Computed values

TaN (tantalum nitride) (space group Fm3̄m), suspended (111)-oriented film, 1.91 nm in thickness,, 15-atomic-layer slab with two Ta-terminated surfaces by RPBE on rescaled r²SCAN geometries -> density of states at the Fermi level 0.441 states/(eV atom)
AuAl₂ (purple plague) (space group Fm3̄m), suspended (110)-oriented film, 1.49 nm in thickness,, 7-layer slab by PBEsol + non-self-consistent spin-orbit coupling on rescaled r²SCAN geometries -> density of states at the Fermi level 0.348 states/(eV atom)
TiSi2 (space group Fddd), randomly placed Co atoms on Ti sites, 2.9 per 100 lattice sites, or 9% of the Ti sites by LDA on PBEsol geometries -> density of states at the Fermi level 0.38 states/(eV atom)
CoAl (cobalt aluminide) (space group Pm3̄m), atomic site-swapping disorder, LRO parameter η = 0.51 (η = 1 perfectly ordered, η = 0 random), spins initialized parallel by r²SCAN on PBEsol geometries (remark: a cell changed shape, which a film might not allow; this functional tends to overestimate metals' moments) -> density of states at the Fermi level 0.44 states/(eV atom), energy above the perfect crystal 0.287 eV/atom
amorphous Ni60Al15C25, melt-quenched, begun with parallel moments by LDA on PBEsol geometries (remark: some light atoms bonded to each other; a learned potential made the glass) -> density of states at the Fermi level 0.43 states/(eV atom)
CuAl (space group C2/m), N randomly substituted for Cu, 6.0 defects per 100 lattice sites, i.e. 12% of the Cu sublattice by r²SCAN on PBEsol geometries (remark: the lattice partly rebuilt itself on relaxing) -> density of states at the Fermi level 0.23 states/(eV atom)
OsAl (space group Pm3̄m), suspended (110)-oriented film, 2.33 nm in thickness,, 11-layer slab by PBEsol + non-self-consistent spin-orbit coupling on rescaled r²SCAN geometries -> density of states at the Fermi level 0.715 states/(eV atom)
Rh (rhodium) (space group Fm3̄m), Sn randomly substituted for Rh, N_defects/N_sites = 12.0/100 by GGA-PBEsol -> density of states at the Fermi level 1.2 states/(eV atom)
Mo3Si (space group Pm-3n), randomly placed interstitial O atoms, 3.1 per 100 lattice sites by r²SCAN on PBEsol geometries (remark: the interstitials may not be on their most stable site) -> density of states at the Fermi level 0.45 states/(eV atom)
Ir (iridium) (space group Fm3̄m), Ga randomly substituted for Ir, N_defects/N_sites = 12.0/100 by r²SCAN on PBEsol geometries -> density of states at the Fermi level 0.81 states/(eV atom)
NbP (space group I41md), free-standing 1.58 nm diameter [110] nanowire, 58 atoms per repeat, as Nb29P29 by r²SCAN (remark: partly reconstructed from the ideal cut; magnetic here, unlike the bulk, perhaps spuriously; functionals differ widely on its moments) -> density of states at the Fermi level 0.347 states/(eV atom)
ZrN (zirconium nitride) (space group Fm3̄m), F randomly substituted for N, 2.9 defects per 100 lattice sites, i.e. 6% of the N sublattice by GGA-PBEsol -> density of states at the Fermi level 0.33 states/(eV atom)
TaSi₂ (tantalum disilicide) (space group P6₂22), freestanding [101̄0]-oriented nanowire, 0.45 nm in diameter,, 9-atom Ta₃Si₆ repeat unit by r²SCAN (remark: partly reconstructed from the ideal cut) -> density of states at the Fermi level 0.481 states/(eV atom)
W2N (space group I41/amd), free-standing 1.13 nm thick (101) film, 18 atomic layers, both faces W-terminated and cut 0.94 Å above the next N/W layer by r²SCAN (remark: magnetic here, unlike the bulk, perhaps spuriously; functionals differ widely on its moments) -> density of states at the Fermi level 0.448 states/(eV atom)
LuSi (lutetium monosilicide) (space group Cmcm), atomic site-swapping disorder, chemical long-range order 0.75 on a scale from 0 for random to 1 for ordered by LDA on PBEsol geometries (remark: the lattice partly rebuilt itself on relaxing; a cell changed shape, which a film might not allow; not fully relaxed) -> density of states at the Fermi level 0.56 states/(eV atom), energy above the perfect crystal 0.285 eV/atom
NiAl (nickel monoaluminide) (space group Pm3̄m), Mo randomly substituted for Ni, 6.1 defects per 100 lattice sites, i.e. 12% of the Ni sublattice by LDA on PBEsol geometries -> density of states at the Fermi level 0.45 states/(eV atom)
Ta (tantalum) (space group Im3̄m), Nb randomly substituted for Ta, N_defects/N_sites = 12.0/100 by GGA-PBEsol -> density of states at the Fermi level 1.2 states/(eV atom)
Co (cobalt) (space group P6₃/mmc), suspended (0001)-oriented film, 0.79 nm in thickness,, thickness: 4 atomic layers, adsorbate: H (ordered, top side only), coverage: 9.6 atoms/nm² by GGA-PBEsol -> density of states at the Fermi level (per atom of the conductor) 1.17 states/(eV atom)
Ni₃Al (trinickel aluminide) (space group Pm3̄m), random distribution of interstitial oxygen, 12.0 per 100 host sites, ferromagnetic initial configuration by r²SCAN on PBEsol geometries (remark: any ferromagnetism of this host is weak, and may not be real; this functional tends to overestimate metals' moments) -> density of states at the Fermi level 0.70 states/(eV atom)
CoSi₂ (cobalt disilicide) (space group Fm3̄m), Si lattice sites left vacant at random, 18% Si-site defects, equivalent to 12.1 in every 100 lattice sites, spins initialized ferromagnetically by r²SCAN on PBEsol geometries (remark: the lattice partly rebuilt itself on relaxing; a cell changed shape, which a film might not allow; not fully relaxed; this functional tends to overestimate metals' moments) -> density of states at the Fermi level 0.32 states/(eV atom)
PtAl2 (space group Fm-3m), free-standing 2.29 nm thick (110) film, 11 atomic layers by RPBE on rescaled r²SCAN geometries -> density of states at the Fermi level 0.416 states/(eV atom)
Mo (molybdenum) (space group Im3̄m), Br randomly substituted for Mo, N_defects/N_sites = 3.0/100 by LDA on PBEsol geometries -> density of states at the Fermi level 0.61 states/(eV atom)
CuAl₂ (copper dialuminide) (space group I4/mcm), Mg randomly substituted for Al, 6.2 defects per 100 lattice sites, i.e. 9% of the Al sublattice by GGA-PBEsol -> density of states at the Fermi level 0.35 states/(eV atom)
Ru (ruthenium) (space group P6₃/mmc), Ge randomly substituted for Ru, N_defects/N_sites = 6.2/100 by LDA on PBEsol geometries -> density of states at the Fermi level 0.81 states/(eV atom)